Calculated properties

r2SCAN ΔSCF on r2SCAN+rVV10 geometries predicts that a C atom (bonded to 2 H, C and S) of intact adsorbed EtSH on clean 4H-SiC (11-20) (coverage 0.93 per nm²) (remark: not checked against measurements; at best metastable, as a reacted form is lower) has an initial-state part of the C 1s shift (relative to C bonded to 2 H, C and S in gaseous EtSH) of 1.52 eV.